DFT results

ordered Hg₀.₅Zn₀.₅S (P4̄m2), 300 K by r2SCAN => a-axis lattice thermal conductivity of a single 100 nm grain 2.4 W m⁻¹ K⁻¹, intragranular κ_lat along the b axis (grain size 100 nm) 2.4 W m⁻¹ K⁻¹, grain-interior phonon thermal conductivity parallel to c at 100 nm grain size 0.92 W m⁻¹ K⁻¹